crystal & space group & functional & ΔE$_{f}$ [eV/atom] \\
\hline
Cs$_{3}$GdI$_{6}$ & R$\bar{3}$c & GGA-PBE & -1.56 \\
Rb2HfZr3O9 & P21/m & r²SCAN & -3.30 \\